Calculated properties

## Cs3La2YSe6 in C2/m
r²SCAN+rVV10 results
electron effective mass along b: 0.52 m₀
conduction-band effective mass at 6° from the a axis: 0.53 m₀
electron effective mass m_e* at 6° from the (001) normal: 0.61 m₀

## moganite (SiO2) in C2/c
r2SCAN results
electron effective mass m* along a direction tilted 8° from the reciprocal axis a*: 0.50 m₀
electron mass 8° off the c-axis: 0.51 m₀
electron effective mass along b: 0.51 m₀
experimental value: SiO2 (amorphous): electron mass = 0.5 m_e (film, tunnelling effective mass, thermally grown thin oxide, Fowler-Nordheim tunnelling)

## BaCrCl4 in C2/m
r²SCAN+U+rVV10 results
electron effective mass along b: 1.4 m₀

## Tl2CdSiS4 in I-42m
r²SCAN+rVV10 results
ab-plane effective electron mass: 0.82 m₀
electron effective mass m_e* along the c direction: 0.20 m₀